Measurements on Si3N4 (P63/m) find a Young's modulus of 310 GPa (ceramic, hot-pressed, >95% Si3N4). Measurements on Si3N4 (phase not stated) find a shear modulus of 119.1 GPa (ceramic, 298 K, hot-pressed). PBE predicts that willemite-II silicon nitride has a Voigt–Reuss–Hill shear modulus of 149.4 GPa, a Hill-averaged Young's modulus of 374.2 GPa and a ΔE (vs. P63/m phase) of 99.52 meV per atom. PBE+D3(BJ) predicts that AuSbPI [Pmc21] (at 1 GPa) has a d_max from Au to its first coordination shell of 2.859 angstrom and a relative volume change of -1.564 %.